DFT results

Q: What does r2SCAN give for the Cl_Se defect (next to 1 Cr, 3 Na and 2 Sc) in Na2ScCrSe4 (sodium scandium chromium selenide) in P2/m (1 in 16)?
A: The total spin magnetic moment of the cell is 13 μ_B and the largest on-site spin moment is 3.637 μ_B.

Task: estimate the r2SCAN result for the Cu_Ga defect in beta-GaN (1 in 16).
Answer: total spin magnetic moment of the cell 2 μ_B and largest on-site spin moment 0.705 μ_B

Q: What does r²SCAN+rVV10 give for the Ge_As defect in AsBa2O6Sc in Fm-3m (1 in 4) (remark: doubtful)?
A: The total spin magnetic moment of the cell is 0.330 μ_B and the largest on-site spin moment is 0.030 μ_B.

Task: estimate the PBEsol result for Zn substituting for Ga in Ag2GaAlO4 in I-4 (1 in 4).
Answer: total spin magnetic moment of the cell 1 μ_B and largest on-site spin moment 0.083 μ_B

Task: estimate the EV93 result for the I_Cl defect (site 1 of 3) in CsCaMnCl6 (cesium calcium manganese chloride) in C2 (1 in 18).
Answer: total spin magnetic moment of the cell 12 μ_B and largest on-site spin moment 3.821 μ_B

Q: What does PBEsol give for the Ga_Ni defect in C4N6Ni in P42/mnm (1 in 4)?
A: The total spin magnetic moment of the cell is 5 μ_B and the largest on-site spin moment is 1.494 μ_B.

Q: What does HSE06 give for the Ta_Pb defect in tetragonal O3PbTi in P4mm (1 in 8) (remark: doubtful)?
A: The total spin magnetic moment of the cell is 0.500 μ_B and the largest on-site spin moment is 0.108 μ_B.

Q: What does PBEsol give for the neutral V_P defect (site 2 of 4) in ordered AlP0.75As0.25 in Amm2 (32-atom cell) (remark: doubtful)?
A: The total spin magnetic moment of the cell is 0.333 μ_B and the largest on-site spin moment is 0.031 μ_B.

Task: estimate the rVV10 result for P substituting for O (3-fold site) in orthorhombic CuGeO3 in Pmma (1 in 24) (remark: not the ground state; doubtful).
Answer: total spin magnetic moment of the cell 5 μ_B

Task: estimate the SOGGA result for the neutral V_Mo defect in Sc2MoO6 (scandium molybdenum oxide) in P42/mnm (36-atom cell) (remark: doubtful: the moment doesn't fit the electron count, so bands are partly filled on this k-mesh).
Answer: total spin magnetic moment of the cell 0.667 μ_B and largest on-site spin moment 0.280 μ_B

Task: estimate the PBEsol result for the P_Zn defect in sanmartinite (O4WZn) (1 in 8).
Answer: total spin magnetic moment of the cell 1 μ_B

Q: What does r2SCAN give for the neutral V_Br defect (site 1 of 2) in Rb4AuBr3 (rubidium gold bromide) in Cmmm (32-atom cell)?
A: The total spin magnetic moment of the cell is 1 μ_B and the largest on-site spin moment is 0.023 μ_B.

Task: estimate the PBEsol result for a neutral Mo-on-Pt antisite in Mo3Co2PtAl2 in Pm (32-atom cell) (remark: doubtful).
Answer: total spin magnetic moment of the cell 0.594 μ_B

Task: estimate the LDA result for the neutral V_Rb defect (8-fold site) in AsP2Rb2 in Fmmm (50-atom cell) (remark: doubtful).
Answer: total spin magnetic moment of the cell 0.001 μ_B and largest on-site spin moment 0.000 μ_B

Task: estimate the r²SCAN+SOC result for Cd substituting for Si (site 2 of 4) in SiO2 in P1 (1 in 8).
Answer: total spin magnetic moment of the cell 1.999 μ_B, largest on-site spin moment 0.633 μ_B and largest orbital moment magnitude on any atom 0.010 μ_B

Q: What does SCAN+rVV10 give for the neutral V_N defect (site 6 of 8) in ZnN6 (zinc nitride) in C2 (42-atom cell)?
A: The total spin magnetic moment of the cell is 1 μ_B and the largest on-site spin moment is 0.295 μ_B.

Q: What does r2SCAN give for the Si_As defect in AsBa4ClSe2 in P2/m (1 in 4)?
A: The total spin magnetic moment of the cell is 1 μ_B and the largest on-site spin moment is 0.549 μ_B.

Task: estimate the SCAN+rVV10 result for a neutral Mo vacancy (next to 6 Te) in TaMoSe2Te2 in P3m1 (36-atom cell) (remark: doubtful).
Answer: total spin magnetic moment of the cell 4.58 μ_B and largest on-site spin moment 0.547 μ_B

Task: estimate the LDA result for a neutral Sb vacancy (site 2 of 3) in Ga3AsSb2 in Pmm2 (24-atom cell) (remark: doubtful).
Answer: total spin magnetic moment of the cell 0.001 μ_B and largest on-site spin moment 0.000 μ_B

Q: What does r²SCAN+D3(BJ)-ATM give for the neutral V_Rb defect in RbHg2F5 (rubidium mercury fluoride) in Immm (32-atom cell)?
A: The total spin magnetic moment of the cell is 1 μ_B and the largest on-site spin moment is 0.129 μ_B.

Task: estimate the HLE17 result for the Se_Cl defect in CsVCl6 (cesium vanadium chloride) in F-43m (1 in 24).
Answer: total spin magnetic moment of the cell 1 μ_B and largest on-site spin moment 0.856 μ_B

Q: What does PBEsol give for the Pb_Al defect (site 1 of 2) in Al2As3In4P3 in P3m1 (1 in 8) (remark: doubtful: the moment doesn't fit the electron count, so bands are partly filled on this k-mesh)?
A: The total spin magnetic moment of the cell is 0.556 μ_B and the largest on-site spin moment is 0.071 μ_B.

Q: What does r²SCAN+D3(BJ)-ATM give for W substituting for Sn in Cu2ZnSnSe4 in I-42m (1 in 4) (remark: doubtful: the moment doesn't fit the electron count, so bands are partly filled on this k-mesh)?
A: The total spin magnetic moment of the cell is 1.894 μ_B and the largest on-site spin moment is 1.228 μ_B.

Task: estimate the LAK result for the neutral V_C defect in CGa3N3Si in Pm (32-atom cell).
Answer: total spin magnetic moment of the cell 2 μ_B and largest on-site spin moment 0.216 μ_B